Computed values

[DFT-HSE06] H interstitial near the interface of noncrystalline SiO2 on noncrystalline InGaZnO4 (model 2), distance to interface 2 = 5.0 Å, in a-SiO2, CN(O) = 1 at q = +1, CN(Si) = 1 at q = -1 (remark: one site in one model; a metastable level; this method missed its lab check): 0/-1 trap level above the valence band edge of amorphous InGaZnO4 = 1.82 eV, depth of the (0/-1) defect level below the conduction band edge of amorphous InGaZnO4 = 0.80 eV, 0/-1 trap level above the valence band edge of amorphous SiO2 = 2.82 eV, depth of the (0/-1) defect level below the conduction band edge of amorphous SiO2 = 4.65 eV
[DFT-HSE06] O vacancy near the amorphous Al2O3/amorphous InGaZnO4 interface, site with 2 Al and 2 In neighbors in amorphous Al2O3, 0.4 Å away from interface 2 (remark: one site in one model; one charge is only metastable; includes a wider rearrangement of the stack; not converged with the cell's size; an unsure charge correction; a lower structure may be missing; this method missed its lab check): +2/+1 trap level above the valence band edge of amorphous InGaZnO4 = 4.07 eV, depth of the (+2/+1) defect level below the conduction band edge of amorphous InGaZnO4 = -1.45 eV, +2/+1 trap level above the valence band edge of amorphous Al2O3 = 3.93 eV, depth of the (+2/+1) defect level below the conduction band edge of amorphous Al2O3 = 1.51 eV, +2/0 trap level above the valence band edge of amorphous InGaZnO4 = 3.28 eV, depth of the (+2/0) defect level below the conduction band edge of amorphous InGaZnO4 = -0.66 eV